gas-phase dissociative electron attachment e⁻ + MgCl(OtBu) → Mg(OtBu)⁻ + Cl by PBE0-D3(BJ)//ωB97X-D3(BJ) (remark: not checked against measurements) -> thermochemical threshold energy at 0 K 3.44 eV
InP (F-43m) with C on 6.25% of the In sites (1.2×10²¹ cm⁻³), periodic array of neutral dopants, at the undoped r2SCAN+rVV10 lattice, site symmetry 3m, no spin-orbit coupling by HSE06 on r²SCAN geometries (remark: not checked against measurements; another form is close in energy, and other methods may prefer it; one dopant per cell can't show mixed charge states) -> number of free carriers per dopant in the host's bands 0.00
A-type lanthanum oxide, scandium on the lanthanum site (ScLa) by DD-RSH-CAM -> distance from the Sc atom to its nearest neighbour, O (charge -2) 1.97 Å, displacement of the Sc atom from the lattice site (charge -2) 0.51 Å
wurtzite Al₀.₈₃Sc₀.₁₇N with 2.08% Lu on the cation sublattice, relaxed lattice parameters and positions (zero stress), one Al₃₉Sc₈LuN₄₈ SQS, no configurational averaging by r²SCAN -> longitudinal sound speed along c at open circuit 9.51 km/s
o-HfO₂ (Pca21) with 6.25 cation % Al filled layer by layer into adjacent cation planes stacked along [001] and compensating vacancies at 1.56% of the O positions, zero stress, Hf₃₀Al₂O₆₃ supercell, homogeneous polarization switching via the tetragonal phase by r²SCAN+rVV10 (remark: this method missed its lab check; the tetragonal structure is distorted; real films switch at far lower fields) -> intrinsic coercive field from the path's steepest slope (forward) 15.5 MV/cm, intrinsic coercive field from the path's steepest slope (backward) 9.0 MV/cm
diniobium nitride (Nb₂N) (P-31m, No. 162), H trapped at a vacancy of Nb, H coordination: 3 Nb + 1 N by r²SCAN (remark: not checked against measurements) -> binding energy of interstitial H to the vacancy (positive if they attract, without zero-point energy) 0.42 eV, binding energy of interstitial H to the vacancy (positive if they attract, with zero-point energy) 0.37 eV
Al at the Σ5 (001) twist grain boundary in fcc Rh, substituting for Rh, 1.38 solute atoms per nm² by LAK + Landauer transport (remark: the same calculation in r2SCAN missed its lab check on pure metals' clean boundaries; may not be converged) -> specific resistance added to the clean boundary's 0.045 fΩ m², specific resistance 0.420 fΩ m², mean electron reflection probability 50.2 %, Landauer conductance per area 1.195 ×10¹⁵ S/m²
the gas-phase reaction [Be(NEt2)2]2 → 2 Be(NEt2)2 by ωB97M-V//PBE0-D3(BJ) (remark: not checked against measurements) -> dissociation enthalpy at 298 K 207.9 kJ/mol, Gibbs energy of reaction at 298 K and 1 bar 131 kJ/mol, Gibbs energy of reaction at 500 K and 1 bar 79 kJ/mol, Gibbs energy of reaction at 700 K and 1 bar 28 kJ/mol
second transition state for Ge–O bond cleavage in GeCl₂(OH)-OGeH₃ (GeO₂ cluster model) by HF in aqueous solution, 3 further explicit waters, etchant at 1 mol/L, associative path; at this point: H transfer by B3LYP-D4/C-PCM -> Ge-O distance (bond to the leaving group) 1.840 Å, magnitude of the imaginary frequency 284 cm-1
V_O near the interfaces of a HfO₂/SiO₂ bilayer on Si(001), 0.1 Å into the amorphous HfO2 from interface 2, the first interface of SiO2 with HfO2, at a site bonded to 2 Hf + 1 Si, Fermi level at the VBM of Si, against O2 molecules by HISS (remark: one site in one model; a nearby site is lower; a lower state of another sort isn't counted; not converged with the cell's size; not checked against measurements) -> formation energy (charge 0) 6.01 eV
rutile-phase TiO₂ with 1 substitutional Sn on the Ti sublattice per 8-formula-unit supercell, (110) film with the in-plane lattice parameters of MoO₂, Cm symmetry, ideal rutile axes ordered a ≤ b, one domain, cell shape and volume fixed, 0 K by r²SCAN+rVV10 with PBEsol's Born charges and ε∞ (remark: this method missed its lab check; the cell is polar, so this may be a frozen ferroelectric's response; undoped rutile TiO2 comes out much too soft) -> mean static permittivity 56.3, static permittivity normal to the film 73.6, static permittivity along a 51.3, static permittivity along b 51.3, static permittivity along c 66.4
tantalum hemicarbide (Ta₂C) (P-3m1, No. 164), dissolved Al, chemical potentials bounded by the elemental phases or spontaneous vacancy formation, competing compounds not considered by optB86b-vdW on r²SCAN geometries (remark: the same calculation in r2SCAN missed its lab check) -> equilibrium activation energy of diffusion by Ta vacancies, from its most stable site (Ta-rich) 8.20 eV, equilibrium activation energy of diffusion by Ta vacancies, from its most stable site (C-rich) 7.20 eV
polar orthorhombic (Pca21) ZrO₂ with Sn on 12.5% of the cation sites, relaxed lattice parameters and positions (zero stress), one Zr₂₈Sn₄O₆₄ SQS, no configurational averaging by HSE (remark: not checked against measurements) -> theoretical band gap (counting any defect levels) 5.5 eV
Zn single atom on pristine 1H-phase MoTe₂ monolayer, free-standing, at its adsorption site by r²SCAN+rVV10 -> Bader charge of Zn 0.04 e, Hirshfeld moment of Zn 0.00 μB, net spin moment 0 μB, shortest Zn-Te distance 3.44 Å
gas-phase silyl group transfer between SiH₃N(CH₃)₂ and SiHCl₃ producing CH₃N(CH₃)SiH₂SiCl₃ and H₂ by ωB97M-V//ωB97X-D3(BJ) (remark: not checked against measurements) -> activation enthalpy at 298 K (from separated reactants, singlet path) 216.2 kJ/mol
Ru(0001), with a quarter layer of O in hcp hollows (2×2), surface Ru atom (bonded to 9 Ru, and to N of the adsorbate; 1.2 Å below the adsorbate-free surface's top heavy atom) beside intact adsorbed BuNH2, coverage 0.99 per nm² by RPBE ΔSCF on r²SCAN+rVV10 geometries (remark: its lab check passed, but had no case like this) -> core-level Ru 3d5/2 binding energy (from the Fermi level, calibrated to one measured line) 279.72 eV, core-level Ru 3d5/2 binding-energy shift (relative to the substrate's own line) -0.27 eV
the reaction Ti(CH3CH(CH3)O)4* → Ti(CH3CH(CH3)O)3(CH3C(CH3)O)* + H* on Al-terminated γ-TiAl(110) by harmonic transition-state theory on r²SCAN+rVV10//rev-vdW-DF2 (remark: the same calculation in rev-vdW-DF2 missed its lab check on barriers; the slab's lower magnetic state isn't used) -> log10 of the forward rate constant in s⁻¹ (200 °C) -2.5, log10 of the forward rate constant in s⁻¹ (300 °C) 0.3, log10 of the forward rate constant in s⁻¹ (400 °C) 2.4, log10 of the backward rate constant in s⁻¹ (300 °C, per site at unit coverages) 1.9, log10 of the reaction probability per collision from the gas (300 °C) 0.0
one Ni atom on free-standing pristine monolayer 1T-PtS2 by RPBE on r²SCAN+rVV10 geometries (remark: the same calculation in r2SCAN+rVV10 missed its lab check) -> binding energy (at its deepest site, against the free atom, positive if bound) 2.44 eV
c-silicon, rhodium interstitial defect (Rhᵢ), minimum-energy configuration at every charge state by HSE -> relaxation volume (charge +1, Fermi level at the valence band top) 5.0 Å³, relaxation volume (charge +1, Fermi level at the conduction band bottom) 2.2 Å³, slope of the formation energy with tensile biaxial strain in the (001) plane (charge +1, Fermi level at the valence band top) -39 meV/%, slope of the formation energy with tensile strain under uniaxial stress along [110] (charge +1, Fermi level at the valence band top) -18 meV/%
Pca2₁ ZrO₂ with Y on 9.38% and V on 9.38% of the cation sites, 0 GPa, Zr₂₆Y₃V₃O₆₄ quasirandom supercell, single configuration, single domain, 1-axis on the long axis, 3-axis on the polarization vector as defined from cubic fluorite by r²SCAN+rVV10 (remark: not checked against measurements; the polar phase is strongly distorted; functionals disagree widely) -> piezoelectric constant e33 -1.97 C/m²
cubic BAs (F-43m), W on B's site by DD-RSH-CAM -> zero phonon line (hole capture at charge -1) 1.02 eV, relaxation energy (hole capture at charge -1) 0.10 eV, mean phonon energy (hole capture at charge -1) 37 meV, lower bound on the Huang Rhys factor (hole capture at charge -1) 2.7, classical barrier to nonradiative capture (hole capture at charge -1) 2.08 eV, emission peak if radiative (hole capture at charge -1) 0.92 eV
alpha-Al2O3 (R-3c), Y on Al's site, charge +1, spin 1/2, about C1 symmetry, nucleus: O with 3 Al at 1.86 to 1.95 Å and 1 Y at 2.14 Å, 2.25 Å from the atom with the most spin by r²SCAN on HSE06 geometries -> quadrupole coupling eQVzz/h of ¹⁷O -2.69 MHz, net spin on the atom (in its Voronoi cell) 0.202 electrons
loss of O⁻ from IrO₂H₂ on gas-phase electron attachment to leave neutral Ir(O)H₂ by CCSD(T)//ωB97X-D3(BJ) (remark: not checked against measurements; some of this molecule's thresholds have a large triples correction) -> thermochemical threshold energy at 0 K 3.50 eV
pair of neutral Cs and La atoms in vacuum, lowest electronic state found, relative to the separated-atom limit by scalar-relativistic PBE0 (remark: not checked against measurements) -> interaction energy (2.4 Å apart) 2.443 eV, interaction energy (2.6 Å apart) 0.865 eV, interaction energy (2.8 Å apart) 0.121 eV, interaction energy (3 Å apart) -0.236 eV, interaction energy (3.25 Å apart) -0.466 eV